First-principles data

Y3Si2Br in #164 by PET-OMAD-S (machine-learned potential) (remark: without LO-TO splitting) -> maximum zone-center phonon frequency (no LO-TO splitting) 294 cm^-1
ZnCd2MgTe4 in #156 by SevenNet-l3i5 (machine-learned potential) (remark: without LO-TO splitting) -> maximum zone-center phonon frequency (no LO-TO splitting) 232 cm^-1
TaTiPb2O6 in #123 by GGA-PBE (remark: without LO-TO splitting) -> maximum zone-center phonon frequency (no LO-TO splitting) 616 cm^-1
rock-salt titanium carbide in #225, at 3 GPa by GGA-PBEsol (remark: without LO-TO splitting) -> maximum zone-center phonon frequency (no LO-TO splitting) 553 cm^-1
Ga4Te2SeS in #156 by PET-OMAD-S+D3(BJ) (machine-learned potential) (remark: without LO-TO splitting) -> maximum zone-center phonon frequency (no LO-TO splitting) 308 cm^-1
Sb2SeTe2, two-dimensional (2D) nanosheet, +1.2% biaxial strain in its plane by PET-OMat-S (machine-learned potential) (remark: without LO-TO splitting) -> maximum zone-center phonon frequency (no LO-TO splitting) 170 cm^-1
platinum monogermanide in #186 by rev-vdW-DF2 (remark: without LO-TO splitting) -> maximum zone-center phonon frequency (no LO-TO splitting) 251 cm^-1
Y2InSc2N5 in #71 by PET-MAD-S 1.6 (machine-learned potential) (remark: without LO-TO splitting) -> maximum zone-center phonon frequency (no LO-TO splitting) 616 cm^-1
Zn4S2SeTe in #25, -3% biaxial strain in the (010) plane, other dimensions held by GGA-PBEsol (remark: without LO-TO splitting) -> maximum zone-center phonon frequency (no LO-TO splitting) 328 cm^-1
Sn5Ge4Pb in R3m by GFN1-xTB (tight binding) (remark: without LO-TO splitting) -> maximum zone-center phonon frequency (no LO-TO splitting) 238 cm^-1
TaSe2 in P63/mmc by optB88-vdW (remark: without LO-TO splitting) -> maximum zone-center phonon frequency (no LO-TO splitting) 250 cm^-1
AlGaN2 in #166, at 3 GPa by GGA-PBEsol (remark: without LO-TO splitting) -> maximum zone-center phonon frequency (no LO-TO splitting) 694 cm^-1
LaLuAl2O6 in I-42m by GGA-PBEsol (remark: without LO-TO splitting) -> maximum zone-center phonon frequency (no LO-TO splitting) 758 cm^-1
GeSi4C5 in #82 by SevenNet-l3i5 (machine-learned potential) (remark: without LO-TO splitting) -> maximum zone-center phonon frequency (no LO-TO splitting) 750 cm^-1
niobium nitride in #225 by GGA-PBE (remark: without LO-TO splitting) -> maximum zone-center phonon frequency (no LO-TO splitting) 376 cm^-1
TiTaC in #164 by MACE-MPA-0 (machine-learned potential) (remark: without LO-TO splitting) -> maximum zone-center phonon frequency (no LO-TO splitting) 552 cm^-1